First-principles data

orthorhombic ordered Hf0.5Ti0.5Si2(001) surface [Amm2] by r2SCAN => specific surface energy 1.83 J m⁻²